Computed values

crystal	space group	case	functional	remark	result
alpha-HgS	-	Mo substituting for Hg, sublattice concentration 1/12	rVV10	doubtful: the moment doesn't fit the electron count, so bands are partly filled on this k-mesh	net spin magnetic moment per cell 2.222 μ_B; largest local magnetic moment (spin contribution) 1.592 μ_B
FrLiWO4	I-4	neutral W vacancy, 28 atoms/cell	TASK	doubtful: the cell's symmetry or starting geometry may have kept it from a lower structure	net spin magnetic moment per cell 5.996 μ_B; largest local magnetic moment (spin contribution) 1.321 μ_B
MgCd2SSe2	Imm2	Sb substituting for Se, 1 in 10	GGA-PBEsol	-	net spin magnetic moment per cell 0.999 μ_B; largest local magnetic moment (spin contribution) 0.256 μ_B
BaSrMnO4	I4mm	Fe substituting for Mn, sublattice concentration 1/4	r2SCAN+rVV10	-	net spin magnetic moment per cell 1 μ_B; largest local magnetic moment (spin contribution) 3.224 μ_B
β-TeO3	-	Mn substituting for Te, with 6.25% manganese	MS0	-	net spin magnetic moment per cell 1 μ_B; largest local magnetic moment (spin contribution) 2.137 μ_B
YInGeS4	P21	Zr substituting for Y, sublattice concentration 1/4	rMS-RPBEl	-	net spin magnetic moment per cell 0.997 μ_B; largest local magnetic moment (spin contribution) 0.524 μ_B
Cs4FeO3	P-1	Ga substituting for Fe, 1 in 4	GGA-PBEsol	-	net spin magnetic moment per cell 13 μ_B; largest local magnetic moment (spin contribution) 3.023 μ_B
CdMnBr4	R-3m	neutral Br vacancy (next to 3 Cd), 24-atom cell	DFT-LDA	doubtful: the moment doesn't fit the electron count, so bands are partly filled on this k-mesh	net spin magnetic moment per cell 20.56 μ_B; largest local magnetic moment (spin contribution) 4.336 μ_B
TlIrCrO6	P312	neutral F interstitial, 27 atoms/cell	GGA-PBEsol	doubtful	net spin magnetic moment per cell 2.47 μ_B
CaTlBr3	-	Na substituting for Ca in a sheet, sublattice concentration 1/6	r²SCAN	-	net spin magnetic moment per cell 1 μ_B; largest local magnetic moment (spin contribution) 0.255 μ_B
Cu2ZnSnS4	Pmn21	Ta substituting for Sn, sublattice concentration 1/4	r2SCAN+rVV10	-	net spin magnetic moment per cell 0.926 μ_B; largest local magnetic moment (spin contribution) 0.502 μ_B
K4CdBi2	R-3m	neutral Bi vacancy, 28-atom cell	MS-B86bl	doubtful: the moment doesn't fit the electron count, so bands are partly filled on this k-mesh	net spin magnetic moment per cell 0.750 μ_B; largest local magnetic moment (spin contribution) 0.015 μ_B
WMo3Se8	P-6m2	P substituting for Se (site 3 of 4), 12.5% P	MS-B86bl	doubtful	net spin magnetic moment per cell 0.487 μ_B; largest local magnetic moment (spin contribution) 0.200 μ_B
antiferroelectric PbZrO3	-	Ga substituting for Pb (8-fold site), sublattice concentration 1/8	DFT-LDA	-	net spin magnetic moment per cell 1 μ_B; largest local magnetic moment (spin contribution) 0.708 μ_B
Zn7SSe6	Imm2	neutral Zn vacancy (site 2 of 4), 28-atom cell	optB88-vdW	doubtful	net spin magnetic moment per cell 0.165 μ_B; largest local magnetic moment (spin contribution) 0.080 μ_B
YAgS2	P3m1	neutral S-on-Ag antisite, 36-atom cell	AM05	doubtful: the moment doesn't fit the electron count, so bands are partly filled on this k-mesh	net spin magnetic moment per cell 0.738 μ_B; largest local magnetic moment (spin contribution) 0.168 μ_B
ferroelectric LiTaO3	R3c	Co substituting for Ta, 1 in 8	TASK	-	net spin magnetic moment per cell 4 μ_B; largest local magnetic moment (spin contribution) 2.709 μ_B
rutile SnO2	-	Co substituting for Sn, sublattice concentration 1/8	r²SCAN	-	net spin magnetic moment per cell 1 μ_B; largest local magnetic moment (spin contribution) 0.885 μ_B
chalcopyrite MgSiP2	-	Ir substituting for Mg, sublattice concentration 1/10	r²SCAN	-	net spin magnetic moment per cell 0.999 μ_B; largest local magnetic moment (spin contribution) 0.394 μ_B
Pb5CdS6	P-3m1	neutral Pb on the S site (site 2 of 3), 36 atoms/cell	r²SCAN	-	net spin magnetic moment per cell 2 μ_B; largest local magnetic moment (spin contribution) 0.512 μ_B
CdNiC2O6	R-3	Li substituting for Ni, sublattice concentration 1/7	r²SCAN	-	net spin magnetic moment per cell 11 μ_B; largest local magnetic moment (spin contribution) 1.652 μ_B
Sb3Te2S	P-3m1	neutral B interstitial, 48-atom cell	r2SCAN+D3(BJ)	doubtful: the moment doesn't fit the electron count, so bands are partly filled on this k-mesh	net spin magnetic moment per cell 0.640 μ_B; largest local magnetic moment (spin contribution) 0.055 μ_B
Rb2LiAlH6	Fm-3m	Ba substituting for Rb, 1 in 8	r²SCAN	doubtful	net spin magnetic moment per cell 0.409 μ_B; largest local magnetic moment (spin contribution) 0.013 μ_B
ScPS4	-	Sn substituting for Sc in a sheet, sublattice concentration 1/6	r²SCAN	-	net spin magnetic moment per cell 1 μ_B; largest local magnetic moment (spin contribution) 0.215 μ_B